{"compound": "bare NiAl(110)", "system": "surface Ni atom (bonded to 6 Al and 4 Ni, and to Al of the adsorbate; 0.2 Å below the adsorbate-free surface's top heavy atom) beside intact adsorbed AlMe2(OiPr), coverage 1.08 per nm²", "method": "r2SCAN on r2SCAN+rVV10 geometries", "Bader charge of Ni (ground state) [e]": -2.15, "Bader charge of Ni (with the core hole, counting its charge) [e]": -1.37}